Relaxed structures from a DFT study of Ca at the Σ7 (321)[-111] symmetric tilt grain boundary in bcc Mo

They can include metastable forms and reference structures, such as a clean host or a free molecule. Learned potentials proposed many of the starting structures, and made any amorphous part.

A periodic cell (CaMo149), relaxed in r2SCAN with the first 20 atoms held:
150
Lattice="7.2764 6.8065 0 -6.3669 6.8065 0 0 0 25.7458" pbc="T T T"
Mo -0.894 1.156 0.536
Mo -4.533 7.961 0.536
Mo -1.804 7.962 0.536
Mo 0.925 7.962 0.536
Mo 3.654 7.962 0.536
Mo -1.869 3.673 0.943
Mo 0.859 3.672 0.943
Mo 3.588 3.673 0.943
Mo -0.05 10.479 0.943
Mo 2.678 10.479 0.943
Mo 0.036 1.312 23.963
Mo -3.602 8.119 23.963
Mo -0.873 8.119 23.963
Mo 1.855 8.119 23.963
Mo 4.584 8.119 23.963
Mo -2.767 5.698 24.999
Mo -0.039 5.698 24.999
Mo 2.69 5.698 24.999
Mo 5.419 5.698 24.999
Mo 1.78 12.504 24.999
Mo -5.471 5.986 2.035
Mo -2.742 5.987 2.037
Mo -0.013 5.987 2.037
Mo 2.716 5.987 2.036
Mo 5.444 5.988 2.038
Mo -0.016 1.667 2.894
Mo -3.655 8.473 2.893
Mo -0.925 8.473 2.892
Mo 1.804 8.472 2.892
Mo 4.533 8.473 2.894
Mo -3.646 4.051 3.627
Mo -0.918 4.052 3.627
Mo 1.811 4.052 3.628
Mo -1.827 10.858 3.627
Mo 0.902 10.859 3.627
Mo -4.574 6.479 4.53
Mo -1.845 6.477 4.528
Mo 0.885 6.479 4.528
Mo 3.613 6.479 4.529
Mo 6.342 6.479 4.529
Mo -1.845 2.111 5.362
Mo 0.884 2.11 5.359
Mo -2.753 8.916 5.36
Mo -0.022 8.915 5.356
Mo 2.706 8.917 5.36
Mo -2.742 4.522 6.18
Mo -0.013 4.523 6.184
Mo 2.714 4.523 6.182
Mo -0.924 11.332 6.179
Mo 1.804 11.329 6.178
Mo -0.021 0.157 7.038
Mo -3.659 6.959 7.034
Mo -0.925 6.957 7.03
Mo 1.806 6.958 7.033
Mo 4.529 6.961 7.038
Mo -0.927 2.577 7.897
Mo 1.805 2.576 7.901
Mo -1.83 9.381 7.884
Mo 0.893 9.382 7.888
Mo 3.619 9.384 7.898
Mo -4.566 4.985 8.688
Mo -1.834 4.987 8.691
Mo 0.898 4.994 8.699
Mo 3.626 4.992 8.694
Mo -0.011 11.795 8.692
Mo -5.477 7.432 9.547
Mo -2.733 7.426 9.531
Mo 0.008 7.431 9.528
Mo 2.716 7.449 9.553
Mo 5.442 7.441 9.554
Mo 2.717 3.011 10.43
Mo -0.922 9.824 10.449
Mo -2.729 3.04 10.487
Mo -0.006 3.025 10.479
Mo 1.801 9.831 10.481
Mo -3.695 5.404 11.1
Mo -0.942 5.436 11.111
Mo 1.805 5.423 11.129
Mo 4.516 5.438 11.107
Mo 0.861 12.221 11.112
Mo -1.799 7.784 11.999
Mo -4.553 7.864 12.047
Mo -0.893 1.108 12.086
Mo 0.9 7.933 12.095
Mo 3.657 7.939 12.086
Mo -2.766 5.717 13.429
Mo -0.017 5.729 13.432
Mo 5.439 5.826 13.447
Mo 1.788 12.583 13.434
Mo 2.698 5.961 13.454
Ca -2.736 10.091 13.494
Mo -1.778 3.191 13.8
Mo 0.732 3.21 13.768
Mo 0.21 10.015 13.784
Mo 2.721 10.022 13.755
Mo -4.538 7.71 14.913
Mo 0.906 7.697 14.95
Mo 6.379 7.689 14.949
Mo -1.791 7.63 14.954
Mo 3.66 7.734 14.963
Mo -3.639 5.173 15.78
Mo -0.908 5.191 15.783
Mo 1.835 5.189 15.795
Mo 4.56 5.197 15.8
Mo 0.92 11.977 15.784
Mo 0.001 2.79 16.527
Mo 2.725 2.784 16.535
Mo -0.915 9.595 16.534
Mo 1.819 9.598 16.54
Mo 4.552 9.609 16.529
Mo -5.442 7.149 17.418
Mo 5.476 7.144 17.428
Mo -2.71 7.153 17.42
Mo 0.022 7.155 17.442
Mo 2.742 7.161 17.437
Mo -1.806 4.711 18.259
Mo 0.921 4.713 18.257
Mo 3.654 4.707 18.264
Mo 0.021 11.508 18.264
Mo 2.745 11.514 18.263
Mo -0.901 2.285 19.079
Mo 1.831 2.281 19.066
Mo -1.81 9.089 19.078
Mo 0.916 9.089 19.082
Mo 3.649 9.087 19.081
Mo -3.628 6.642 19.929
Mo -0.9 6.638 19.938
Mo 1.831 6.637 19.94
Mo 4.559 6.638 19.935
Mo 0.921 13.449 19.932
Mo -2.716 4.203 20.801
Mo 0.014 4.199 20.797
Mo 2.741 4.201 20.797
Mo -0.896 11.009 20.801
Mo 1.833 11.01 20.801
Mo 0.914 1.789 21.582
Mo -2.727 8.597 21.579
Mo 0.004 8.597 21.582
Mo 2.734 8.596 21.582
Mo 5.462 8.597 21.581
Mo -4.547 6.117 22.44
Mo -1.819 6.116 22.438
Mo 0.911 6.116 22.442
Mo 3.639 6.116 22.441
Mo 6.368 6.117 22.441
Mo -0.918 3.734 23.409
Mo 1.81 3.733 23.41
Mo -1.828 10.54 23.41
Mo 0.901 10.541 23.41
Mo 3.63 10.54 23.411

A periodic cell (CaMo149), relaxed in r2SCAN with the first 20 atoms held:
150
Lattice="7.2764 6.8065 0 -6.3669 6.8065 0 0 0 25.7458" pbc="T T T"
Mo -0.894 1.156 0.536
Mo -4.533 7.961 0.536
Mo -1.804 7.962 0.536
Mo 0.925 7.962 0.536
Mo 3.654 7.962 0.536
Mo -1.869 3.673 0.943
Mo 0.859 3.672 0.943
Mo 3.588 3.673 0.943
Mo -0.05 10.479 0.943
Mo 2.678 10.479 0.943
Mo 0.036 1.312 23.963
Mo -3.602 8.119 23.963
Mo -0.873 8.119 23.963
Mo 1.855 8.119 23.963
Mo 4.584 8.119 23.963
Mo -2.767 5.698 24.999
Mo -0.039 5.698 24.999
Mo 2.69 5.698 24.999
Mo 5.419 5.698 24.999
Mo 1.78 12.504 24.999
Mo -5.478 6.018 2.039
Mo -2.75 6.017 2.042
Mo -0.019 6.015 2.037
Mo 2.71 6.017 2.04
Mo 5.439 6.017 2.039
Mo -0.025 1.719 2.886
Mo -3.667 8.526 2.892
Mo -0.936 8.524 2.887
Mo 1.794 8.524 2.888
Mo 4.524 8.526 2.888
Mo -3.654 4.108 3.628
Mo -0.925 4.105 3.632
Mo 1.803 4.109 3.635
Mo -1.833 10.914 3.628
Mo 0.895 10.914 3.628
Mo -4.585 6.556 4.533
Mo -1.855 6.552 4.524
Mo 0.874 6.551 4.523
Mo 3.604 6.552 4.526
Mo 6.333 6.556 4.529
Mo -1.849 2.199 5.364
Mo 0.881 2.197 5.376
Mo -2.762 9.003 5.362
Mo -0.038 9.003 5.362
Mo 2.698 9.001 5.359
Mo -2.757 4.622 6.181
Mo -0.03 4.627 6.186
Mo 2.704 4.619 6.177
Mo -0.931 11.424 6.173
Mo 1.796 11.426 6.175
Mo -0.033 0.259 7.04
Mo -3.67 7.068 7.037
Mo -0.942 7.072 7.025
Mo 1.786 7.075 7.026
Mo 4.517 7.062 7.033
Mo -0.943 2.691 7.903
Mo 1.775 2.695 7.899
Mo -1.864 9.505 7.914
Mo 0.876 9.503 7.885
Mo 3.609 9.509 7.904
Mo -4.578 5.099 8.68
Mo -1.851 5.124 8.675
Mo 0.884 5.11 8.663
Mo 3.62 5.132 8.658
Mo -0.016 11.913 8.668
Mo -2.742 7.542 9.542
Mo -0.037 7.607 9.526
Mo 2.708 7.623 9.531
Mo 5.438 7.585 9.54
Mo -5.468 7.6 9.57
Mo -2.709 3.148 10.539
Mo -0.808 9.943 10.533
Mo 1.79 9.96 10.54
Mo -0.144 3.164 10.575
Ca 2.7 3.217 10.878
Mo 4.507 5.636 11.026
Mo 1.738 5.768 11.044
Mo -3.696 5.553 11.062
Mo -0.972 5.598 11.062
Mo 0.847 12.382 11.056
Mo -0.905 1.122 12.144
Mo -1.763 7.891 12.148
Mo 3.691 7.969 12.146
Mo 0.959 7.937 12.157
Mo -4.583 7.79 12.261
Mo -2.72 5.542 13.39
Mo 0.019 5.516 13.365
Mo 2.732 5.564 13.382
Mo 5.43 5.559 13.374
Mo 1.805 12.38 13.378
Mo -1.78 3.073 13.889
Mo 0.943 3.051 13.915
Mo 0.019 9.892 13.905
Mo 2.765 9.877 13.872
Mo -2.688 9.862 13.961
Mo -1.799 7.514 14.927
Mo 0.921 7.535 14.917
Mo 3.649 7.537 14.913
Mo 6.382 7.529 14.918
Mo -4.519 7.511 14.974
Mo -3.623 5.052 15.773
Mo -0.886 5.06 15.77
Mo 1.837 5.062 15.774
Mo 4.566 5.066 15.774
Mo 0.921 11.861 15.775
Mo 0.01 2.665 16.532
Mo 2.743 2.667 16.548
Mo -0.893 9.471 16.54
Mo 1.827 9.473 16.528
Mo 4.558 9.472 16.525
Mo -5.432 7.043 17.426
Mo -2.695 7.041 17.43
Mo 0.029 7.042 17.422
Mo 2.753 7.046 17.417
Mo 5.48 7.045 17.416
Mo -1.795 4.607 18.257
Mo 0.933 4.608 18.259
Mo 3.664 4.611 18.258
Mo 0.024 11.415 18.258
Mo 2.752 11.415 18.257
Mo -0.897 2.194 19.075
Mo 1.834 2.195 19.076
Mo -1.803 9.001 19.079
Mo 0.926 9.002 19.076
Mo 3.652 9.001 19.073
Mo -3.621 6.563 19.933
Mo -0.89 6.564 19.933
Mo 1.836 6.565 19.93
Mo 4.564 6.566 19.93
Mo 0.924 13.372 19.931
Mo -2.712 4.144 20.801
Mo 0.017 4.144 20.801
Mo 2.746 4.145 20.802
Mo -0.892 10.951 20.802
Mo 1.836 10.951 20.8
Mo 0.919 1.738 21.578
Mo -2.719 8.544 21.578
Mo 0.01 8.544 21.578
Mo 2.738 8.545 21.577
Mo 5.465 8.545 21.577
Mo -4.546 6.084 22.444
Mo -1.816 6.084 22.444
Mo 0.912 6.084 22.444
Mo 3.64 6.085 22.443
Mo 6.369 6.085 22.442
Mo -0.914 3.716 23.415
Mo 1.815 3.716 23.414
Mo -1.823 10.523 23.415
Mo 0.905 10.523 23.414
Mo 3.634 10.523 23.414

A periodic cell (CaMo149), relaxed in r2SCAN with the first 20 atoms held:
150
Lattice="7.2764 6.8065 0 -6.3669 6.8065 0 0 0 25.7458" pbc="T T T"
Mo -0.894 1.156 0.536
Mo -4.533 7.961 0.536
Mo -1.804 7.962 0.536
Mo 0.925 7.962 0.536
Mo 3.654 7.962 0.536
Mo -1.869 3.673 0.943
Mo 0.859 3.672 0.943
Mo 3.588 3.673 0.943
Mo -0.05 10.479 0.943
Mo 2.678 10.479 0.943
Mo 0.036 1.312 23.963
Mo -3.602 8.119 23.963
Mo -0.873 8.119 23.963
Mo 1.855 8.119 23.963
Mo 4.584 8.119 23.963
Mo -2.767 5.698 24.999
Mo -0.039 5.698 24.999
Mo 2.69 5.698 24.999
Mo 5.419 5.698 24.999
Mo 1.78 12.504 24.999
Mo -5.472 6.002 2.035
Mo -2.74 5.999 2.031
Mo -0.016 6 2.035
Mo 2.714 6.001 2.034
Mo 5.443 6.002 2.036
Mo -0.019 1.691 2.888
Mo -3.659 8.496 2.89
Mo -0.931 8.495 2.886
Mo 1.8 8.495 2.886
Mo 4.53 8.496 2.888
Mo -3.649 4.078 3.624
Mo -0.919 4.074 3.627
Mo 1.809 4.077 3.622
Mo -1.829 10.883 3.622
Mo 0.9 10.882 3.622
Mo -4.576 6.51 4.517
Mo -1.851 6.51 4.525
Mo 0.882 6.511 4.519
Mo 3.611 6.512 4.521
Mo 6.339 6.512 4.521
Mo -0.025 8.954 5.349
Mo 2.709 8.953 5.349
Mo -1.847 2.15 5.355
Mo 0.882 2.14 5.365
Mo -2.759 8.952 5.36
Mo -2.745 4.57 6.179
Mo -0.018 4.567 6.175
Mo 2.709 4.567 6.167
Mo -0.926 11.37 6.168
Mo 1.805 11.377 6.175
Mo -0.019 0.209 7.028
Mo -3.654 7.008 7.039
Mo -0.92 7.006 7.02
Mo 1.802 7.01 7.023
Mo 4.533 7.007 7.028
Mo -0.937 2.638 7.904
Mo 1.781 2.644 7.895
Mo -1.846 9.436 7.872
Mo 0.911 9.426 7.862
Mo 3.622 9.435 7.895
Mo -4.568 5.032 8.681
Mo -1.833 5.046 8.681
Mo 0.9 5.052 8.676
Mo 3.613 5.057 8.668
Mo -0.02 11.836 8.677
Mo -5.485 7.498 9.533
Mo -2.761 7.506 9.495
Mo -0.004 7.511 9.529
Mo 2.731 7.505 9.534
Mo 5.443 7.505 9.552
Mo -0.85 9.959 10.317
Mo -2.737 3.083 10.521
Mo -0.022 3.107 10.487
Mo 2.69 3.084 10.46
Mo 1.847 9.905 10.491
Mo -3.682 5.521 11.077
Mo -0.949 5.472 11.075
Mo 1.773 5.497 11.086
Mo 4.494 5.477 11.088
Mo 0.859 12.293 11.079
Mo -0.857 1.117 12.104
Mo -4.656 7.918 12.094
Mo 3.665 7.922 12.117
Mo 1.123 7.964 12.134
Ca -1.738 8.069 12.213
Mo -2.753 5.567 13.427
Mo -0.023 5.635 13.409
Mo 2.699 5.66 13.432
Mo 5.446 5.681 13.409
Mo 1.816 12.474 13.399
Mo -1.795 3.124 13.836
Mo 0.919 3.158 13.86
Mo 0.068 10.01 13.939
Mo 2.744 9.965 13.883
Mo -2.752 10.09 14.063
Mo -4.526 7.613 14.912
Mo 0.877 7.623 14.926
Mo 3.628 7.623 14.931
Mo 6.371 7.613 14.919
Mo -1.823 7.601 15.024
Mo -3.635 5.11 15.788
Mo -0.9 5.117 15.789
Mo 4.552 5.146 15.806
Mo 1.805 5.151 15.807
Mo 0.917 11.93 15.779
Mo -0.007 2.732 16.52
Mo 2.71 2.753 16.543
Mo 1.817 9.537 16.548
Mo 4.545 9.535 16.533
Mo -0.903 9.549 16.575
Mo -5.441 7.108 17.422
Mo -2.714 7.104 17.423
Mo 0.021 7.107 17.446
Mo 2.738 7.111 17.432
Mo 5.475 7.107 17.424
Mo -1.805 4.658 18.265
Mo 0.918 4.661 18.274
Mo 3.647 4.669 18.275
Mo 0.016 11.473 18.268
Mo 2.744 11.473 18.266
Mo -0.906 2.24 19.08
Mo 1.82 2.238 19.082
Mo 3.644 9.049 19.085
Mo -1.818 9.052 19.087
Mo 0.918 9.052 19.093
Mo -3.631 6.604 19.943
Mo -0.905 6.606 19.938
Mo 1.828 6.607 19.944
Mo 4.557 6.607 19.938
Mo 0.918 13.412 19.938
Mo -2.717 4.175 20.806
Mo 0.01 4.176 20.808
Mo 2.738 4.177 20.809
Mo -0.9 10.984 20.808
Mo 1.829 10.983 20.807
Mo 0.912 1.767 21.581
Mo -2.725 8.573 21.585
Mo 0.003 8.574 21.586
Mo 2.733 8.573 21.584
Mo 5.461 8.573 21.581
Mo -4.547 6.103 22.442
Mo -1.819 6.101 22.446
Mo 0.907 6.102 22.445
Mo 3.638 6.103 22.446
Mo 6.367 6.103 22.445
Mo -0.918 3.725 23.415
Mo 1.811 3.727 23.415
Mo -1.826 10.533 23.417
Mo 0.903 10.533 23.416
Mo 3.63 10.533 23.414

A periodic cell (CaMo149), relaxed in r2SCAN with the first 20 atoms held:
150
Lattice="7.2764 6.8065 0 -6.3669 6.8065 0 0 0 25.7458" pbc="T T T"
Mo -0.894 1.156 0.536
Mo -4.533 7.961 0.536
Mo -1.804 7.962 0.536
Mo 0.925 7.962 0.536
Mo 3.654 7.962 0.536
Mo -1.869 3.673 0.943
Mo 0.859 3.672 0.943
Mo 3.588 3.673 0.943
Mo -0.05 10.479 0.943
Mo 2.678 10.479 0.943
Mo 0.036 1.312 23.963
Mo -3.602 8.119 23.963
Mo -0.873 8.119 23.963
Mo 1.855 8.119 23.963
Mo 4.584 8.119 23.963
Mo -2.767 5.698 24.999
Mo -0.039 5.698 24.999
Mo 2.69 5.698 24.999
Mo 5.419 5.698 24.999
Mo 1.78 12.504 24.999
Mo -5.475 5.978 2.035
Mo -2.747 5.979 2.037
Mo -0.018 5.978 2.035
Mo 2.711 5.979 2.037
Mo 5.44 5.978 2.037
Mo -0.02 1.65 2.895
Mo -3.66 8.458 2.894
Mo -0.929 8.458 2.893
Mo 1.8 8.456 2.894
Mo 4.528 8.457 2.894
Mo -3.652 4.033 3.626
Mo -0.924 4.032 3.624
Mo 1.805 4.034 3.624
Mo -1.833 10.839 3.623
Mo 0.897 10.841 3.625
Mo -4.581 6.455 4.531
Mo -1.851 6.454 4.524
Mo 0.875 6.454 4.527
Mo 3.605 6.455 4.528
Mo 6.333 6.455 4.529
Mo -1.853 2.082 5.363
Mo 0.873 2.083 5.364
Mo -2.76 8.889 5.357
Mo -0.03 8.887 5.357
Mo 2.698 8.886 5.359
Mo -2.754 4.489 6.178
Mo -0.026 4.492 6.181
Mo 2.704 4.494 6.18
Mo -0.937 11.301 6.18
Mo 1.79 11.296 6.177
Mo -0.035 0.115 7.036
Mo -3.674 6.918 7.021
Mo -0.943 6.918 7.03
Mo 1.795 6.92 7.033
Mo 4.52 6.922 7.042
Mo -0.947 2.534 7.896
Mo 1.782 2.533 7.886
Mo -1.854 9.342 7.881
Mo 0.88 9.34 7.883
Mo 3.605 9.339 7.897
Mo -4.583 4.947 8.69
Mo -1.852 4.942 8.693
Mo 0.881 4.946 8.69
Mo 3.609 4.953 8.699
Mo -0.03 11.754 8.703
Mo -5.492 7.394 9.545
Mo -2.757 7.388 9.531
Mo -0.008 7.377 9.522
Mo 2.708 7.384 9.555
Mo 5.43 7.387 9.565
Mo 2.666 3.002 10.448
Mo -0.948 9.791 10.424
Mo -2.767 2.986 10.484
Mo -0.047 2.992 10.477
Mo 1.778 9.775 10.464
Mo -3.714 5.362 11.099
Mo -0.948 5.37 11.111
Mo 1.783 5.373 11.145
Mo 4.513 5.383 11.149
Mo 0.858 12.159 11.155
Mo -1.866 7.823 11.935
Mo -0.914 1.075 12.092
Mo -4.563 7.836 12.055
Mo 0.843 7.843 12.057
Mo 3.616 7.891 12.106
Mo 3.552 3.417 13.029
Mo -0.006 10.172 13.116
Mo 2.674 10.095 13.274
Mo -2.792 5.657 13.394
Mo -0.06 5.729 13.454
Mo 2.669 5.785 13.476
Mo 5.427 5.839 13.492
Mo 1.788 12.622 13.48
Mo 0.889 3.226 13.627
Mo -1.802 3.182 13.742
Ca -1.703 7.989 14.748
Mo -4.603 7.764 14.912
Mo 1.124 7.83 14.873
Mo -0.854 0.952 14.957
Mo 3.663 7.759 14.952
Mo -3.619 5.221 15.766
Mo -0.899 5.217 15.781
Mo 1.825 5.21 15.798
Mo 4.55 5.174 15.793
Mo 0.919 12.011 15.79
Mo 2.714 2.817 16.542
Mo -0.002 2.855 16.526
Mo 4.561 9.639 16.529
Mo 1.873 9.661 16.532
Mo -0.81 9.695 16.682
Mo -5.434 7.175 17.424
Mo -2.712 7.188 17.445
Mo 0.036 7.199 17.413
Mo 2.77 7.184 17.429
Mo 5.489 7.181 17.426
Mo -1.794 4.746 18.256
Mo 0.933 4.745 18.259
Mo 3.65 4.746 18.268
Mo 0.022 11.535 18.264
Mo 2.755 11.541 18.258
Mo -0.894 2.317 19.07
Mo 1.823 2.322 19.073
Mo -1.803 9.115 19.09
Mo 0.953 9.106 19.105
Mo 3.663 9.116 19.078
Mo -3.611 6.669 19.916
Mo -0.882 6.664 19.936
Mo 1.838 6.666 19.933
Mo 4.569 6.659 19.934
Mo 0.934 13.481 19.937
Mo -2.707 4.225 20.793
Mo 0.018 4.221 20.797
Mo 2.745 4.216 20.8
Mo -0.888 11.023 20.802
Mo 1.843 11.033 20.796
Mo 0.918 1.795 21.574
Mo -2.724 8.611 21.575
Mo 0.009 8.612 21.584
Mo 2.744 8.612 21.586
Mo 5.466 8.614 21.584
Mo -4.54 6.126 22.444
Mo -1.816 6.13 22.433
Mo 0.916 6.127 22.439
Mo 3.644 6.128 22.438
Mo 6.373 6.126 22.441
Mo -0.916 3.74 23.401
Mo 1.815 3.74 23.407
Mo -1.825 10.547 23.409
Mo 0.903 10.546 23.408
Mo 3.631 10.548 23.407

A periodic cell (CaMo149), relaxed in r2SCAN with the first 20 atoms held:
150
Lattice="7.2764 6.8065 0 -6.3669 6.8065 0 0 0 25.7458" pbc="T T T"
Mo -0.894 1.156 0.536
Mo -4.533 7.961 0.536
Mo -1.804 7.962 0.536
Mo 0.925 7.962 0.536
Mo 3.654 7.962 0.536
Mo -1.869 3.673 0.943
Mo 0.859 3.672 0.943
Mo 3.588 3.673 0.943
Mo -0.05 10.479 0.943
Mo 2.678 10.479 0.943
Mo 0.036 1.312 23.963
Mo -3.602 8.119 23.963
Mo -0.873 8.119 23.963
Mo 1.855 8.119 23.963
Mo 4.584 8.119 23.963
Mo -2.767 5.698 24.999
Mo -0.039 5.698 24.999
Mo 2.69 5.698 24.999
Mo 5.419 5.698 24.999
Mo 1.78 12.504 24.999
Mo -5.472 5.98 2.041
Mo -2.743 5.978 2.04
Mo -0.014 5.979 2.039
Mo 2.714 5.979 2.041
Mo 5.442 5.978 2.04
Mo -0.018 1.653 2.898
Mo -3.655 8.459 2.897
Mo -0.926 8.459 2.897
Mo 1.803 8.459 2.898
Mo 4.53 8.459 2.898
Mo -3.647 4.035 3.631
Mo -0.918 4.034 3.63
Mo 1.811 4.035 3.63
Mo -1.827 10.841 3.631
Mo 0.901 10.842 3.631
Mo -4.574 6.458 4.533
Mo -1.846 6.458 4.533
Mo 0.882 6.457 4.535
Mo 3.61 6.458 4.535
Mo 6.338 6.458 4.534
Mo -1.847 2.086 5.369
Mo 0.883 2.084 5.367
Mo -2.753 8.89 5.365
Mo -0.025 8.891 5.367
Mo 2.702 8.892 5.368
Mo -2.745 4.495 6.189
Mo -0.017 4.497 6.19
Mo 2.71 4.495 6.187
Mo -0.931 11.302 6.186
Mo 1.8 11.302 6.186
Mo -0.026 0.12 7.039
Mo -3.659 6.925 7.038
Mo -0.926 6.927 7.043
Mo 1.799 6.928 7.046
Mo 4.522 6.928 7.043
Mo -0.934 2.541 7.904
Mo 1.796 2.541 7.901
Mo -1.839 9.344 7.9
Mo 0.888 9.345 7.903
Mo 3.61 9.349 7.908
Mo -4.568 4.95 8.698
Mo -1.834 4.952 8.705
Mo 0.892 4.953 8.709
Mo 3.613 4.953 8.708
Mo -0.024 11.756 8.699
Mo -5.473 7.391 9.54
Mo -2.727 7.385 9.537
Mo -0.001 7.391 9.561
Mo 2.714 7.397 9.566
Mo 5.435 7.403 9.551
Mo -2.758 2.99 10.49
Mo -0.036 2.984 10.491
Mo 2.696 2.98 10.465
Mo -0.924 9.79 10.479
Mo 1.792 9.803 10.509
Mo -3.676 5.374 11.116
Mo -0.934 5.368 11.138
Mo 4.497 5.376 11.124
Mo 0.85 12.184 11.096
Mo 1.787 5.356 11.161
Mo -4.556 7.817 12.002
Mo -0.917 1.035 12.066
Mo -1.812 7.86 12.072
Mo 0.929 7.865 12.101
Mo 3.642 7.852 12.095
Mo -2.737 10.046 13.173
Mo -2.764 5.724 13.43
Mo 5.428 5.714 13.445
Mo 1.784 12.526 13.43
Mo 0.869 3.224 13.462
Mo 2.7 5.716 13.497
Mo -0.048 5.764 13.454
Mo -1.787 3.212 13.64
Mo 0.007 10.004 13.686
Mo 2.749 9.989 13.752
Mo -4.592 7.663 14.767
Mo -1.78 7.694 14.908
Mo 0.95 7.7 14.926
Mo 3.68 7.744 14.906
Mo 6.377 7.717 14.886
Mo -3.632 5.177 15.763
Mo -0.917 5.187 15.769
Mo 4.589 5.238 15.804
Mo 1.763 5.356 15.815
Mo 0.929 12.001 15.771
Ca 2.746 2.865 16.26
Mo -0.096 2.823 16.478
Mo -0.806 9.612 16.531
Mo 1.811 9.616 16.508
Mo 4.573 9.619 16.508
Mo -2.698 7.138 17.408
Mo -5.426 7.187 17.384
Mo 0.006 7.194 17.444
Mo 2.757 7.206 17.435
Mo 5.493 7.177 17.41
Mo 2.744 11.526 18.244
Mo -1.812 4.745 18.252
Mo 0.924 4.731 18.253
Mo 3.678 4.77 18.276
Mo 0.034 11.54 18.26
Mo -0.898 2.297 19.07
Mo 1.818 2.299 19.085
Mo -1.821 9.117 19.063
Mo 0.925 9.109 19.094
Mo 3.656 9.113 19.065
Mo 4.562 6.65 19.925
Mo -3.626 6.658 19.924
Mo -0.899 6.659 19.936
Mo 1.829 6.666 19.939
Mo 0.923 13.459 19.919
Mo -2.715 4.221 20.789
Mo 0.007 4.227 20.79
Mo 2.742 4.218 20.798
Mo -0.889 11.022 20.802
Mo 1.839 11.024 20.795
Mo 0.922 1.804 21.562
Mo -2.721 8.611 21.58
Mo 0.002 8.611 21.579
Mo 2.742 8.607 21.58
Mo 5.469 8.613 21.575
Mo -4.545 6.13 22.43
Mo -1.82 6.126 22.437
Mo 0.91 6.125 22.439
Mo 3.642 6.125 22.436
Mo 6.371 6.13 22.431
Mo -0.917 3.735 23.396
Mo 1.811 3.74 23.395
Mo -1.825 10.546 23.406
Mo 0.904 10.547 23.406
Mo 3.63 10.546 23.406
